Calculated properties

Compound  Symmetry  System  Functional  Cell volume per atom [Å^3/atom]
InBNAs  Cm  -  PBE+D3(BJ)  17.1
Ru2GeSi  Pmn2_1  -  GGA-PBEsol  13.9
PbCaHf2O6  P4/mmm  at a pressure of 3 GPa  GGA-PBEsol  13.4
SnGe5Si2  R3m  -  GGA-PBE  24.4